First-principles data

DFT (PBEsol) predicts that Zn₂Ru₂La₃P (space group I4/mmm) has a net magnetization of 0.00 μB per atom.